Task: estimate the DFT (PBEsol) result for orthorhombic ordered Sn0.5Si0.5O2 in Cmmm (-0.8% uniaxial strain along [100]).
Answer: E(ε) − E(0) 0.975 meV/atom and σ (uniaxial, tension positive) -3.322 GPa